Calculated properties

With hybrid DFT (HSE06), we obtain for Ag2As2BaSr in P-3m1 a computed bandgap energy of 0.58 eV.
Calculations on ordered Mg0.5Zn4.5Ag in P6/mmm with DFT (r2SCAN) yield a mean interband ε″ (800–2500 nm) of 52.
With r²SCAN+U, we obtain for Mn3O8V2 in Cmce a m*_DOS (electrons) of 9.2 m0, an effective DOS N_c (T = 300 K) of 7e+20 cm^-3, an energy offset of the next same-spin conduction band of 0.00 eV, an energy separation to the opposite-spin conduction band minimum of 0.09 eV, a hole effective mass of 4.6 m0 and a hole DOS effective mass of 4.1 m0.
With DFT (r2SCAN), we obtain for AlNi5Si in P4/mmm an absorption cross section per unit volume of a small sphere in water from 400 to 700 nm of 20 μm²/μm³ and an absorption cross section per unit volume of a small sphere in water from 700 to 1350 nm of 3.1 μm²/μm³.